Within r2SCAN with a full core hole, an O atom (of a hydroxyl; neighbours Ga at 1.85 Å (which has 4 O), Ga at 1.99 Å (5 O); H at 0.982 Å; 0.98 Å from the defect) at interstitial H (charge +1; as a hydroxyl; nearest metals Ga at 2.3 Å, Zn at 2.5 Å, Zn at 2.6 Å, Ga at 2.6 Å and Zn at 2.8 Å) in amorphous InGaZnO4 generated with a cooling rate of 270 K/ps (remark: such values missed their lab check; a learned potential made the glass; includes a lasting rearrangement of the glass) is found to have an O K-edge onset energy relative to that of the same atom in the defect-free cell of 1.88 eV and an O K-edge absorption centroid shift relative to the same atom without the defect of 0.83 eV.

An O atom (neighbours Ga at 1.95 Å (which has 5 O), In at 2.10 Å (6 O), In at 2.11 Å (6 O); 3.62 Å from the defect) at an O vacancy (charge 0; the missing O was bonded to 2 In and 1 Ga; nearest metals Ga at 1.6 Å, In at 1.9 Å, In at 2.4 Å, Ga at 3.0 Å and Ga at 3.4 Å) in amorphous indium-gallium oxide (1:2 In:Ga) was studied in r2SCAN with a full core hole (remark: such values missed their lab check; a learned potential made the glass), where its O K-edge onset energy relative to that of the same atom in the defect-free cell equals 0.10 eV and its O K-edge absorption centroid shift relative to the same atom without the defect equals 0.25 eV.

An O atom (neighbours Ga at 1.85 Å (which has 3 O), Ga at 1.88 Å (4 O), Zn at 1.92 Å (3 O); 2.8 Å from the defect) at an O vacancy (charge 0; the missing O was bonded to 2 Ga and 2 Zn; nearest metals Zn at 1.7 Å, Ga at 1.8 Å, Ga at 1.8 Å, Zn at 2.6 Å and Zn at 3.1 Å) in amorphous gallium-zinc oxide (1:1 Ga:Zn) was studied in r2SCAN with a full core hole (remark: such values missed their lab check; a learned potential made the glass), where its O K-edge onset energy relative to that of the same atom in the defect-free cell equals -0.36 eV and its O K-edge absorption centroid shift relative to the same atom without the defect equals 0.05 eV.

Within LAK with a full core hole on r2SCAN geometries, an O atom (neighbours Ga at 2.08 Å (which has 4 O), In at 2.09 Å (5 O), In at 2.14 Å (5 O), In at 2.50 Å (6 O); 2.47 Å from the defect) at an O vacancy (charge +2; the missing O was bonded to 1 In, 1 Ga and 1 Zn; nearest metals Ga at 2.2 Å, In at 2.5 Å, Zn at 2.6 Å, In at 3.1 Å and Ga at 3.5 Å) in a-InGaZnO (In:Ga:Zn = 3:2:1) (remark: such values missed their lab check; a learned potential made the glass) is found to have an O K-edge onset energy relative to that of the same atom in the defect-free cell of -0.02 eV and an O K-edge absorption centroid shift relative to the same atom without the defect of -0.04 eV.

An O atom (neighbours Ga at 1.91 Å (which has 4 O), Ga at 1.97 Å (4 O), Ga at 2.09 Å (5 O), Zn at 2.25 Å (4 O); 2.0 Å from the defect) at an O vacancy (charge +2; the missing O was bonded to 2 Ga and 1 Zn; nearest metals Zn at 1.9 Å, Ga at 1.9 Å, Ga at 3.0 Å, Zn at 3.3 Å and Ga at 3.5 Å) in amorphous gallium-zinc oxide (2:1 Ga:Zn) was studied in LAK with a full core hole on r2SCAN geometries (remark: such values missed their lab check; a learned potential made the glass), where its O K-edge onset energy relative to that of the same atom in the defect-free cell equals -1.15 eV and its O K-edge absorption centroid shift relative to the same atom without the defect equals -0.57 eV.